When a Ge3≡Ge• dangling bond near the GeO2/Ge(001) interface (1.5 Å into the Ge from interface 2, total charge 0, reaction: Ge-H + H′2 → Ge-H′ + HH′) is calculated with HISS (remark: one path at one site in one model; not checked against measurements), the ΔE_IS relative to a lone neutral passivated DB and H2 gas is 0.25 eV and the product-state energy referenced to the isolated neutral passivated defect and gaseous H2 is 0.25 eV.
When an N dangling bond (backed by two Si) near the interface of nitrided SiO2 on Si(110) (0.3 Å into the amorphous SiO2 from interface 2, total charge 0, reaction: N-H + H′2 → N-H′ + HH′) is calculated with r²SCAN+rVV10 (remark: one path at one site in one model; the same calculation in HSE06 missed its lab check), the ΔE_IS relative to a lone neutral passivated DB and H2 gas is 0.18 eV, the ΔE_TS relative to a lone neutral passivated DB and H2 gas is 3.41 eV and the product-state energy referenced to the isolated neutral passivated defect and gaseous H2 is 0.18 eV.
When a silicon dangling bond back-bonded to three oxygen atoms near the interface of SiO2 with Si0.75Ge0.25(110) coherently strained to Si (4.3 Å into the amorphous SiO2 from interface 2, total charge 0, reaction: Si-H + H′2 → Si-H′ + HH′) is calculated with HSE06 (remark: one path at one site in one model; this method missed its lab check), the ΔE_IS relative to a lone neutral passivated DB and H2 gas is 0.17 eV, the ΔE_TS relative to a lone neutral passivated DB and H2 gas is 2.73 eV and the product-state energy referenced to the isolated neutral passivated defect and gaseous H2 is 0.28 eV.
When a near-interface N dangling bond back-bonded to two Ga and one Al for Si3N4 on polar Al0.25Ga0.75N faces (0.8 Å into the Al0.25Ga0.75N from interface 2, the N face, (000-1), of Al0.25Ga0.75N against Si3N4, total charge 0, reaction: N-H + H′2 → N-H′ + HH′) is calculated with r2SCAN (remark: one path at one site in one model; not checked against measurements), the ΔE_IS relative to a lone neutral passivated DB and H2 gas is 0.14 eV and the product-state energy referenced to the isolated neutral passivated defect and gaseous H2 is 0.14 eV.
We ran HISS on trivalent Si center back-bonded to two Si atoms and one O atom near the Si(001)/HfSiO4 interface (0.7 Å into the Si from interface 1, the upper (001) face of Si against HfSiO4, total charge 0, reaction: Si-H + H′2 → Si-H′ + HH′) (remark: one path at one site in one model; the same calculation in HSE06 missed its lab check) and found that its ΔE_IS relative to a lone neutral passivated DB and H2 gas is 0.23 eV and its ΔE_TS relative to a lone neutral passivated DB and H2 gas is 2.47 eV.
We ran HISS on trivalent Si center back-bonded to two Si atoms and one O atom near the Si(001)/Al2O3 interface (0.6 Å into the Si from interface 2, the lower (001) face of Si against Al2O3, total charge 0, reaction: Si-H + H′2 → Si-H′ + HH′) (remark: one path at one site in one model; the same calculation in HSE06 missed its lab check) and found that its ΔE_IS relative to a lone neutral passivated DB and H2 gas is 0.19 eV, its ΔE_TS relative to a lone neutral passivated DB and H2 gas is 2.44 eV and its product-state energy referenced to the isolated neutral passivated defect and gaseous H2 is 0.18 eV.